DFT results

the reaction SiBrCl* → SiCl* + Br* on Sc/Si-terminated ScSi(010) (axes c < a < b) by optB88-vdW//rev-vdW-DF2 (remark: the same calculation in rev-vdW-DF2 missed its lab check; the saddle is mainly another motion than the bond's breaking) -> activation barrier from the adsorbed reactant 0.00 eV